Calculated properties

With PBEsol, we obtain for Pd$_5$NiGeSi$_2$ (010) [Amm2, no. 38] (22.5 Å film) a density of states within about 0.2 eV of the Fermi level of 0.229 states/eV per atom.